DFT results

* Ir(C2H4)2(acac) adsorbed on Ir(211) precovered with 1.6 acac per nm², 1.82 nm² cell, acac: acetylacetonate: rev-vdW-DF2 (remark: this method missed its lab check on clean surfaces; it may split as it lands; the layer has a lower arrangement that the search missed; the search may have missed a lower arrangement of the layer) coverage-induced change in adsorption energy from the clean surface (positive if weaker) 0.88 eV
* CH$_2$OH adsorbed on a Ru(10$\bar{1}$5) slab already carrying 1.2 chd per nm², 1.69 nm² cell, chd: 1,3-cyclohexadiene: RPBE//rev-vdW-DF2 (remark: the same calculation in rev-vdW-DF2 missed its lab check on clean surfaces; the clean surface's cell may differ in width) coverage-induced change in adsorption energy from the clean surface (positive if weaker) 0.33 eV
* single H atom bound to the Rh(211) slab already carrying 2.2 C2H5C5H4 fragments per nm², slab cell with a surface area of 1.78 nm²: optB88-vdW//rev-vdW-DF2 (remark: the same calculation in rev-vdW-DF2 missed its lab check on clean surfaces; the search may have missed a lower arrangement of the layer; the clean surface's cell may differ in width) coverage-induced change in adsorption energy from the clean surface (positive if weaker) 0.08 eV
* atomic H adsorbed on Mo(321) precovered with 1.8 C6H6 per nm², 1.67 nm² cell: optB88-vdW//rev-vdW-DF2 (remark: the same calculation in rev-vdW-DF2 missed its lab check on clean surfaces; the clean surface's cell may differ in width) coverage-induced change in adsorption energy from the clean surface (positive if weaker) 0.01 eV